Computed values

GdHS (P63/mmc)
functional: r2SCAN meta-GGA
effective mass of holes in the a–b plane: 0.25 m0
m_h* along c: 4.1 m0

Mg3N2 (P6_3/mmc, No. 194)
functional: r2SCAN meta-GGA
effective mass of holes in the a–b plane: 2.4 m0
m_h* along c: 48 m0

PuCdRb2Se4 (P2/m, No. 10)
functional: r2SCAN+rVV10
hole effective mass perpendicular to the bc plane: 1.6 m0
b-axis hole effective mass: 2.5 m0
m_h* along c: 5.2 m0

AgK4Br6 (P4/mnc, No. 128)
functional: r2SCAN+rVV10
effective mass of holes in the a–b plane: 12 m0
m_h* along c: 0.19 m0

C12H10O2 (P2_1/c, No. 14)
functional: r2SCAN+rVV10
hole effective mass at 3 degrees from the crystallographic c direction: 2.9 m0
b-axis hole effective mass: 5.8 m0
hole mass 3° off the bc-plane normal: 42 m0

Sr2H3B5O11 (C2)
functional: r2SCAN meta-GGA
b-axis hole effective mass: 4.8 m0
m_h at 8° to the (001) plane normal: 6.7 m0
valence-band hole effective mass at an angle of 8° to a: 11 m0

ilmenite-type TiMgO3
functional: r2SCAN meta-GGA
effective mass of holes in the a–b plane: 3.7 m0
m_h* along c: 5.0 m0

KGaF4 (Cmcm)
functional: r2SCAN meta-GGA
m*_h,a: 2.8 m0
b-axis hole effective mass: 20 m0

CrCo3Mg2S8 (R-3m, No. 166)
functional: r2SCAN meta-GGA
effective mass of holes in the a–b plane: 4.9 m0
m_h* along c: 7.0 m0

Ac2BrF5 (Immm, No. 71)
functional: r2SCAN meta-GGA
b-axis hole effective mass: 4.5 m0
m_h* along c: 11 m0
m*_h,a: 14 m0

NbTaZnO6 (P-31c, No. 163)
functional: r2SCAN meta-GGA
effective mass of holes in the a–b plane: 3.6 m0
m_h* along c: 1.1 m0

ZnMnLa2As2O2 (P-4m2, No. 115)
functional: r2SCAN meta-GGA
effective mass of holes in the a–b plane: 0.88 m0
m_h* along c: 15 m0

PdCuF4 (P2_1/c, No. 14)
functional: r2SCAN meta-GGA
m_h at 10° to the (001) plane normal: 6.5 m0
b-axis hole effective mass: 9.7 m0
valence-band hole effective mass at an angle of 10° to a: 15 m0

MnYO3 (P2_1/c, No. 14)
functional: r2SCAN+U
m_h* along c: 1.5 m0
b-axis hole effective mass: 3.6 m0
hole effective mass perpendicular to the bc plane: 7.8 m0

Sn3MnCs2O8 (R3m, No. 160)
functional: r2SCAN+U
effective mass of holes in the a–b plane: 2.0 m0

AcKSeS (R3m, No. 160)
functional: r2SCAN+rVV10
effective mass of holes in the a–b plane: 1.4 m0
m_h* along c: 3.7 m0